Calculated properties

When Na_{Mg}-N_{O} in MgO (Fm-3m, no. 225) (charge 0, spin 1, about C2v symmetry, nucleus: O with 6 Mg at 2.09 to 2.11 Å, 3.01 Å from the atom with the most spin, mean of 2 alike) is calculated with r²SCAN on HSE06 geometries (remark: in a test radical the isotropic part was over 25% off the all-electron value), the ¹⁷O hyperfine coupling (Axx + Ayy + Azz)/3 is 1.66 MHz and the electron–nuclear dipolar coupling constant T for ¹⁷O (A∥ = A_iso + 2T) is -0.11 MHz.
We ran LAK with a full core hole on r²SCAN geometries on an O atom (neighbours Zn at 1.85 Å (which has 3 O), Ga at 1.96 Å (5 O), Zn at 1.98 Å (4 O), Zn at 2.10 Å (4 O); 3.27 Å from the defect) at an O vacancy (charge 0; the missing O was bonded to 4 Zn; nearest metals Zn at 1.6 Å, Zn at 1.8 Å, Zn at 1.9 Å, Zn at 2.6 Å and Ga at 3.5 Å) in amorphous phase of In-Ga-Zn-O with 1:3:6 cation stoichiometry (broadening of 1 eV, energy axis shifted so the ZnO peak matches experiment) (remark: such values missed their lab check; a learned potential made the glass) and found that its O K-edge onset energy (σ = 0.25 Mb) is 531.84 eV, its normalized first moment of the O K-edge XAS spectrum over 528–548 eV is 539.24 eV, its energy position of peak 1 of 3 in the O K-edge X-ray absorption near-edge structure is 535.3 eV, its position of the 2nd of 3 oxygen K-edge absorption peaks is 539.9 eV and its E_peak (O K-edge absorption, peak 3 of 3) is 544.9 eV.
When Sc at the Σ19 (116)[1-10] symmetric tilt grain boundary in bcc Mo (Mo substitutional site, 2.6 Å off the boundary plane, 1 solute/0.61 nm²) is calculated with r²SCAN (remark: this method missed its lab check), the energy of the segregated solute minus that of the solute on a substitutional site in bulk Mo is -0.93 eV.
When the reaction C2* → 2 C* on Ru/Si-terminated CsCl-type RuSi(110) precovered with 12.3 Si per nm² (0.97 nm² cell) is calculated with r²SCAN+rVV10//rev-vdW-DF2 (remark: the same calculation in rev-vdW-DF2 missed its lab check on clean surfaces' barriers; the saddle has no imaginary mode on a rigid slab; the clean surface's value is doubtful), the TS energy shift, covered minus clean surface, gas-referenced is -0.37 eV.
When Au adsorbed on free-standing single-layer 2H-WSe2 with 2% biaxial compressive strain is calculated with rev-vdW-DF2 (remark: its spin or shape changed in this method; not checked against measurements), the binding energy of the free neutral atom to the sheet (positive if bound) is 0.86 eV.
We ran r²SCAN on V_{N}-V_{Al} in w-AlN (M_tot = 0 μ_B at q = 0, M_tot = 1 μ_B at q = -1) and found that its offset ΔQ of the potential energy curve minima for charge states 0 and -1 is 3.16 amu^½ Å and its peak atomic displacement for the 0/-1 charge-state pair is 0.44 angstrom.
We ran PBEsol ΔSCF on HSE06 geometries on a Si atom (bonded to 1 H at 1.71 Å and 3 C at 1.83 to 1.85 Å; bonded to the added H; 0.9 Å into the 4H-SiC from the interface at the Si face (0001) of 4H-SiC) at an O vacancy with added H (charge +1; 0.8 Å into the amorphous SiO2 from the interface at the Si face (0001) of 4H-SiC) in a stack of nitrided SiO2 on the polar faces of 4H-SiC (remark: atoms' shifts narrowly missed their lab check; one small model of the interface; a lower structure may be missing; the frozen core made Si's shifts 12% too large in test molecules) and found that its Si 2p core-level shift relative to the mean binding energy inside defect-free 4H-SiC is 1.06 eV, its initial-state Si 2p CLS vs. the mean line of the defect-free 4H-SiC interior is 1.05 eV and its final-state shift ΔE_final(Si 2p) vs. the mean line inside defect-free 4H-SiC is 0.01 eV.
When V_{N}-Zn_{Ga} in wurtzite GaN (P6_3mc, no. 186) (lowest-energy configuration for each charge state) is calculated with DD-r²SCAN (remark: not checked against measurements), the ΔV_rel (q = +2, EF = EV) is 10.5 Å³, the relaxation volume at charge +2, Fermi level at the bottom of the conduction band is 22.6 Å³, the change in formation energy per unit tensile biaxial strain in the (001) plane for charge state +2 with the Fermi level at the valence band maximum is -272 meV/%, the strain derivative of the defect formation energy for uniaxial stress along [100] (tensile strain positive), charge state +2, EF at the VBM, minimum over defect orientations is -103 meV/% and the max. dE_f/dε over orientations (uniaxial stress ∥ [100], tensile ε > 0, q = +2, EF = E_VBM) is -85 meV/%.
We ran r²SCAN+rVV10 on the reaction Y* + 3 F* + 2 CH4(g) → YF(CH3)2(g) + 2 HF(g) at the added Y atom (originally bonded to 6 F) on YF3(010) with one added YF3 unit (surface area of 1.66 nm² per cell) (remark: this method missed its lab check on which materials etch) and found that its total reaction energy per atom removed is 8.99 eV.
When Zn on Ga's site next to a vacancy of As in zinc-blende GaAs (F-43m) (charge +1, spin 1/2, about Cs symmetry, nucleus: Ga with 4 As at 2.45 to 2.47 Å, 4.04 Å from the atom with the most spin) is calculated with PBEsol on HSE06 geometries (remark: this charge is never the stable one; the isotropic part lacks core polarization), the gallium-69 contact hyperfine constant is 53.4 MHz and the b(⁶⁹Ga) (axial hf term, A∥ = a + 2b) is 3.86 MHz.
We ran r²SCAN+rVV10 on the reaction Si-CH3 + H2S → Si-SH + CH4 of one molecule with one Si-CH3 bond in porous organosilicate glass (SiCOH) with two methyl groups to three Si (modelled as Si27C18O45H54) (at one 1.84 Å bond picked as typical, with the attacked Si bonded to 3 O and 1 C, and the leaving C to 3 H and 1 Si at angles of 110°, 111° and 111° to the bond) (remark: the glass is a bond-switching model) and found that its change in zero-point energy on forming the prereaction complex from the gas-phase molecule and the empty glass is 0.05 eV, its ΔZPE‡ relative to the separated gas molecule and glass host is 0.01 eV and its zero-point vibrational energy correction to ΔE_rxn (from the separated molecule and glass, by-product taken out to the gas phase) is 0.07 eV.
When an extra Pd atom in amorphous Ru70Ta30 (relaxed from the largest voids, mean over sites) is calculated with r²SCAN (remark: a learned potential made the glass), the Bader charge of Pd at the saddle point of the lowest-barrier hop is -0.66 e, the atoms-in-molecules (AIM) volume of Pd at the saddle of the easiest diffusion jump is 16.4 Å³, the magnetic moment of Pd at the saddle point of the lowest-barrier hop is 0 μ_B and the distance between Pd and the closest neighboring atom at the saddle point of the lowest-barrier jump is 2.55 angstrom.
When oxygen vacancy near the a-La2O3/a-SiO2 interface (site in the amorphous La2O3 film, 4.0 Å off interface 2, CN = 4 (La)) is calculated with r²SCAN (remark: one site in one model; the glass itself may hold the carrier; the same calculation in HSE06 missed its lab check), the thermodynamic transition level ε(0/-1) relative to the valence band maximum of amorphous La2O3 is 3.52 eV.
When a single CuInP2S6-type layer of CuYP2Se6 (in a form with the mobile ion in the middle plane, moved towards the phosphorus, on the polar form's lattice) is calculated with r²SCAN (remark: not checked against measurements), the ΔE relative to the polar state is 53.83 meV per 10-atom cell.
We ran HSE06+D3(BJ) on a near-interface V_O–H defect in an a-HfO2/ML MoS2 stack (at a depth of 1.1 Å in amorphous HfO2 from interface 1) (remark: one site in one model; its depth differs with its charge; this method missed its lab check) and found that its isotropic Mo-95 hyperfine coupling constant of the atom with the largest spin density, charge state -2 is 58.5 MHz.
When an O atom (bonded to 2 In and 2 Zn; 3.75 Å from the defect) at interstitial H (charge -1; as a hydroxyl; nearest metals Zn at 2.2 Å, In at 2.3 Å, In at 2.4 Å, In at 2.6 Å and Zn at 2.7 Å) in amorphous In-Zn-O with In:Zn = 2:1 is calculated with HSE06 on r²SCAN geometries (remark: such values missed their lab check; a learned potential made the glass; it may ionize in a larger cell; metals trap two of the electrons, and in HSE06 such forms are almost never as stable as charge +1; includes a lasting rearrangement of the glass), the oxygen-17 quadrupolar coupling C_Q is 6.31 MHz.
When a shorted capacitor of polar (Pca21) HfO2 (001) between Ti-ended TiN(111) electrodes (8 cation planes thick, rock-salt TiN strained to fit the film, abrupt single-domain model, polarization counted from cubic fluorite, with 1/2 O added for each outermost cation at its top interface) is calculated with TASK on r²SCAN+rVV10 geometries (remark: not checked against measurements; such voltages were far off in lab checks, mostly with the wrong sign), the (φn^top − φn^bottom)/e at zero displacement field is -0.33 V.
When a surface O atom (bonded to H and 2 Hf, and to Hf of the adsorbate; 0.2 Å above the adsorbate-free surface's top heavy atom) beside the adsorbed product of the step O-HfCl3* + H2O → O-HfCl2(OH)* + HCl (earlier: HfCl4 binds at O-H and loses Cl as HCl) on monoclinic HfO2(001) hydroxylated to 7.6 bridged OH groups/nm² (surface coverage 0.95 nm⁻²) is calculated with r²SCAN ΔSCF on r²SCAN+rVV10 geometries (remark: its lab check passed, but had no case like this; the product may have lower forms), the O 1s binding energy (referenced to the vacuum level of the adsorbate-free surface, calibrated to one measured line) is 537.29 eV, the ΔEB(O 1s) relative to the substrate line is 1.98 eV, the initial-state O 1s chemical shift referenced to the substrate signal is 1.05 eV and the final-state component of the O 1s CLS (referenced to the substrate line) is 0.93 eV.
We ran PBE0-D3(BJ)//ωB97X-D3(BJ) on the gas-phase oxidative addition Ru(CH2CHCH2)2 + N2H4 → Ru(CH2CHCH2)2(NH2)2 (remark: the same calculation in ωB97M-V missed its lab check on activation energies; spin-contaminated) and found that its TS enthalpy at 298 K relative to separated reactants (singlet pathway, step 2 of 2) is 17.1 kJ mol⁻¹.
We ran optB88-vdW//rev-vdW-DF2 on SiH3CH3* → CH3* + SiH3* on CoSi2(111) with Si termination and a CO precoverage of 3.6 per nm² (in-plane cell area 1.12 nm²) (remark: not checked against measurements) and found that its ΔrE for separately adsorbed species is -0.36 eV.
We ran r²SCAN on Mn migration by the vacancy mechanism in W (Pm-3n) (on W's site, paired with a vacancy of W) (remark: this method missed its lab check on differences between solutes) and found that its Ea for diffusion, equilibrium cv is 6.69 eV and its Q at fixed vacancy concentration is 2.93 eV.
We ran a mean-field microkinetic model on optB88-vdW//rev-vdW-DF2 (worse than guessing on published processes) on thermal ALD of Ni on Ni(111) from Ni(Me-amd)2, then Al(CH3)3 (doses: 10 Pa for 2 s then 100 Pa for 10 s, with 5 s purges, Me-amd: N,N'-dimethylacetamidinate) (remark: this model missed its lab check; the model has no sink for the precursor's carbon, so any that stays limits growth; no growth of Ni, with solid AlN favoured; that may be false, as this functional puts deposition too far uphill) and found that its net areal density of Ni atoms added per cycle at 200 °C is 0.00 atoms/nm².
When gaseous W(CO)(N2) (name: carbonyl(dinitrogen)tungsten) is calculated with binary-encounter-Bethe (BEB) theory on G0W0 levels//ωB97X-D3(BJ) (remark: not checked against measurements; a ground state's spin is unsure), the total electron-impact ionization cross section Q_ion(8 eV) is 0.472 Å², the total electron-impact ionization cross section Q_ion(10 eV) is 1.89 Å², the total electron-impact ionization cross section Q_ion(12 eV) is 3.16 Å², the total electron-impact ionization cross section Q_ion(15 eV) is 4.72 Å², the total electron-impact ionization cross section Q_ion(20 eV) is 7.34 Å² and the total electron-impact ionization cross section Q_ion(30 eV) is 10.9 Å².
When an Y_{Zr} center in HfO4Zr (Pc, no. 7) (polar orthorhombic phase, Hf and Zr in alternate (001) planes, charge +1, spin 1, about C1 symmetry, nucleus: Zr with 7 O at 2.08 to 2.19 Å, 2.13 Å from the atom with the most spin) is calculated with HSE06 (remark: a lower, rearranged state exists), the quadrupolar coupling constant of ⁹¹Zr is 12.1 MHz, the asymmetry parameter of the electric-field-gradient (EFG) tensor is 0.62, the site spin magnetisation (Voronoi-cell integration) is -0.021 electrons, the s-projected spin magnetization within the atom's PAW sphere is -0.004 electrons, the p-projected spin magnetization within the atom's PAW sphere is -0.001 electrons and the d-projected spin magnetization within the atom's PAW sphere is -0.016 electrons.